First-principles data

We ran r²SCAN+rVV10 on hydroxylated m-HfO2(-111) [2.3 terminal + 2.3 bridging OH nm⁻², 1.5 OH nm⁻² → Cl] (1.31 nm² surface cell) and found that its E_vac(modified) − E_vac(unmodified), each relative to the potential deep in the slab is 0.09 eV.
We ran HSE06//r²SCAN+rVV10 on OH-bearing a-SiO2 + 4.1 HF(ads)/nm² in a rearranged geometry (1.45 nm² surface cell) (remark: a rebuilt layer, which a real surface needn't reach; one patch of a glass that a learned potential made) and found that its E_vac(modified) − E_vac(unmodified), each relative to the potential deep in the slab is 0.27 eV.
We ran r²SCAN+rVV10 on the fluorinated (111) surface of MgO bearing 13.1 bridging F per nm², following replacement of 3.3 O per nm² by 2 F apiece (0.92 nm² surface cell) (remark: a rebuilt layer, which a real surface needn't reach) and found that its E_vac(modified) − E_vac(unmodified), each relative to the potential deep in the slab is -0.17 eV.
When OH-covered m-ZrO2(-111) with 4.5 nm⁻² bridge-bonded OH, after one-for-one F-for-OH exchange of 3.0 OH nm⁻² (1.33 nm² surface cell) is calculated with HSE06//r²SCAN+rVV10, the E_vac(modified) − E_vac(unmodified), each relative to the potential deep in the slab is 0.41 eV.
When a rearranged form of amorphous Al2O3 with OH, after adsorbing 5.4 HF per nm² (1.11 nm² cell) is calculated with HSE06//r²SCAN+rVV10 (remark: a rebuilt layer, which a real surface needn't reach; one patch of a glass that a learned potential made), the E_vac(modified) − E_vac(unmodified), each relative to the potential deep in the slab is 0.52 eV.
When partially F-substituted Si(100)-(2×1):H (one H per dimer atom, 6.8 H nm⁻² exchanged for F) (1.18 nm² surface cell) is calculated with rev-vdW-DF2//r²SCAN+rVV10 (remark: r2SCAN+rVV10 missed its lab check on level shifts), the E_vac(modified) − E_vac(unmodified), each relative to the potential deep in the slab is 1.56 eV.
When HF/β-Si3N4(10-10) (0.8 molecules nm⁻² adsorbed on the clean surface) (1.32 nm² surface cell) is calculated with r²SCAN+rVV10 (remark: a rebuilt layer, which a real surface needn't reach), the E_vac(modified) − E_vac(unmodified), each relative to the potential deep in the slab is -0.09 eV.
When HF-covered AlN(10-10) (9.7 HF/nm², initially bare) (0.93 nm² surface cell) is calculated with rev-vdW-DF2//r²SCAN+rVV10 (remark: a rebuilt layer, which a real surface needn't reach), the E_vac(modified) − E_vac(unmodified), each relative to the potential deep in the slab is 1.00 eV.
When the clean (110) surface of rutile-phase TiO2 following HCl adsorption to a coverage of 2.6 molecules/nm² (1.15 nm² surface cell) is calculated with RPBE//r²SCAN+rVV10 (remark: sensitive to the slab's thickness), the E_vac(modified) − E_vac(unmodified), each relative to the potential deep in the slab is 0.48 eV.
When GaN(0001) (initially 0.75 ML NH2 + 0.25 ML NH3 filling the Ga top sites) with 5.7 F atoms per nm² in place of NH2 (1.05 nm² surface cell) is calculated with RPBE//r²SCAN+rVV10 (remark: the polar slab has an unscreened field), the E_vac(modified) − E_vac(unmodified), each relative to the potential deep in the slab is 0.99 eV.
When initially bare Si0.5Ge0.5(100), with buckled dimers (p(2×2)), after adsorbing 4.9 F per nm² (1.23 nm² cell) is calculated with r²SCAN+rVV10 (remark: a rebuilt layer, which a real surface needn't reach; one random arrangement of the alloy; this method missed its lab check on level shifts), the E_vac(modified) − E_vac(unmodified), each relative to the potential deep in the slab is 0.74 eV.
When (010)-oriented α-MoO3 with 1.5 HF/nm² adsorbed on a previously adsorbate-free surface (1.29 nm² surface cell) is calculated with r²SCAN+rVV10 (remark: the slab may be too thin), the E_vac(modified) − E_vac(unmodified), each relative to the potential deep in the slab is 0.00 eV.